First-principles data

compound; space group; case; functional; remark; result
4H-carborundum; No. 186; carbon self-interstitial adjacent to a hydrogen interstitial, 4H polytype, charge 0, Cs symmetry, local vibrational mode: the highest of 7, mainly a stretch of C-H; RPBE at r2SCAN's lattice; -; harmonic wavenumber 2817 cm⁻¹
aqueous half-reaction [SnF(OH)5]²⁻ + 2 H⁺ + 2 e⁻ ⇌ [SnF(OH)3]²⁻ + 2 H2O; -; -; ωB97M-V/SMD//B3LYP-D4 with no outer waters; "this method missed its lab check; the method's mean absolute error on like measurements is 0.49 V"; standard reduction potential vs. SHE -0.13 V
reaction Ru(tmm)(CO)3* + O* → Ru(CH2C(CH)CH2)(CO)3* + OH* on Ru(0001) precovered with 5.0 O per nm²; -; 1.59 nm² cell, tmm: trimethylenemethane; optB88-vdW//rev-vdW-DF2; "the same calculation in rev-vdW-DF2 missed its lab check on clean surfaces' barriers; the clean surface's cell may differ in width"; transition-state energy relative to that on the clean surface, both referenced to the gas phase 1.27 eV
amorphous phase of In-Ga-Zn-O with 5:1:6 cation stoichiometry; -; "Zn atom (neighbours O at 1.94, 1.95, 1.97 and 2.00 Å; nearest metal Zn at 2.85 Å; 3.74 Å from the defect) at interstitial H (charge +1; as a hydroxyl; nearest metals Zn at 2.5 Å, Zn at 2.6 Å, In at 2.7 Å, In at 3.0 Å and Zn at 3.3 Å)"; HSE06 on r2SCAN geometries; "such values missed their lab check; a learned potential made the glass"; "⁶⁷Zn quadrupole coupling constant (C_Q) 16.8 MHz; EFG tensor asymmetry 0.39"
tantalum monoarsenide; No. 109; freestanding 1.17 nm thick membrane with (001) surface orientation, made, 8 atomic layers, unlike faces with the top one Ta-terminated; PBEsol on rescaled r2SCAN geometries; a lower magnetic state may have been missed; density of states at the Fermi level 0.561 states/(eV atom)
(101) face of alpha-cristobalite SiO2 with 2.4 O-bound trimethylsilyl groups and 2.4 OH groups per square nanometre; -; "O atom (in CO2; bonded to C, and to Si of the surface; accepting an H bond from O) of reacted CO2 (turned into C2H3O2 (with CH3 from the slab, on Si)), coverage 0.61 per nm²"; r2SCAN on r2SCAN+rVV10 geometries; "one of several forms of this termination; other products may be lower"; "Bader charge on O in the ground state -1.39 e; Q_Bader of O (final state, incl. core-hole charge) -0.80 e; change in adsorbate Bader electron population from the ground state to the core-hole state (overestimates electron transfer) 0.41"
dissociation step *CCHCHCHCCHCHC → *CCHCHCHC + *CHCHC on the (111) facet of Rh; -; -; r2SCAN+rVV10//rev-vdW-DF2; "not checked against measurements; the slab's lower magnetic state isn't used"; ΔEr (each adsorbed species calculated separately) 0.16 eV
*CHC(CF3)O + *O → *CC(CF3)O + *OH on Ir(111); -; -; optB88-vdW//rev-vdW-DF2; the same calculation in rev-vdW-DF2 missed its lab check; activation energy Ea (reference: reactants adsorbed separately) 1.61 eV
fluorinated wurtzite ZnO(10-10), with 11.9 F per nm²; -; reaction Zn* + 2 F* + 2 Hacac(g) → Zn vacancy + Zn(acac)2(g) + 2 HF(g) at a top Zn atom (originally bonded to 4 F and 1 O), 1.34 nm² cell; ωB97M-V//r2SCAN+rVV10; "r2SCAN+rVV10 missed its lab check on which materials etch; the surface is metastable, as it has a lower form"; overall reaction energy, normalised to the number of atoms removed 1.51 eV
amorphous phase of In-Ga-Zn-O with 2:1:3 cation stoichiometry; -; O atom (bonded to 1 Ga and 3 Zn at 1.86 to 2.08 Å), defect-free, quenched sample 2; HSE06 on r2SCAN geometries; "such values missed their lab check; a learned potential made the glass"; C_Q(¹⁷O) 2.47 MHz
180° ferroelectric domain wall lying in the (31-40) plane of wurtzite InN; -; an IDB* with a kink every 3½ cells, whose step moves those kinks, at -4% biaxial strain across the polar axis; LDA on r2SCAN+rVV10 geometries; "not checked against measurements; one structure has almost no gap"; "domain-wall energy 311.3 mJ/m²; domain-wall motion barrier per unit wall area 166.1 mJ/m²"
cluster of 4 In atoms on the 2×1-reconstructed Si(100) surface with one H adsorbed on each dimer atom; -; unreacted with the surface; HSE06+D3(BJ)//r2SCAN+rVV10; "the same calculation in r2SCAN+rVV10 missed its lab check; rests on an intact structure that is metastable against reacting with the surface; the program warned about an electronic state; the flat form isn't level"; energy of the heaped or upright form less the flat-lying form 0.29 eV
Cp-covered Co/Si-terminated CoSi(100); -; 1.56 nm² cell; r2SCAN+rVV10//rev-vdW-DF2; "not checked against measurements; the slab's lower magnetic state isn't used"; "adlayer formation energy per adsorbate at 0.6/nm², with gaseous CH4 and H2 as reference states 5.43 eV; adlayer formation energy per adsorbate at 1.3/nm², with gaseous CH4 and H2 as reference states 5.41 eV; adlayer formation energy per adsorbate at 1.9/nm², with gaseous CH4 and H2 as reference states 5.44 eV; adlayer formation energy per adsorbate at 2.6/nm², with gaseous CH4 and H2 as reference states 5.46 eV; adlayer formation energy per adsorbate at 3.8/nm², with gaseous CH4 and H2 as reference states 5.99 eV; adlayer formation energy per adsorbate at 4.5/nm², with gaseous CH4 and H2 as reference states 6.28 eV"
missing oxygen atom near the interface of o-Hf0.5Zr0.5O2(100) on a-SiO2; -; 0.7 Å into the orthorhombic Hf0.5Zr0.5O2 from interface 1, at a site bonded to 1 Hf + 1 Zr; HISS; "one site in one model; shallow levels aren't counted"; "stable charge state (EF at VBM of orthorhombic Hf0.5Zr0.5O2) 2 e; lowest-energy charge state with the Fermi level at the conduction-band minimum of orthorhombic Hf0.5Zr0.5O2 0.00 e"
gas-phase dissociative electron attachment e⁻ + SnMe2F2 → SnMeF2 + CH3⁻; -; -; CCSD(T)//ωB97X-D3(BJ); not checked against measurements; thermochemical threshold Eth(0 K) 2.94 eV
the gas-phase reaction Zr(CH3O)(MeCp)2(CH3) → Zr(CH3O)(MeCp)(CH3) + MeCp; -; -; a collision-limit estimate on r2SCAN-D4//PBE0-D3(BJ) with Lindemann falloff; not checked against measurements; log10 of the upper limit to the rate constant in s⁻¹ at 300 °C in 100 Pa of N2 -10.9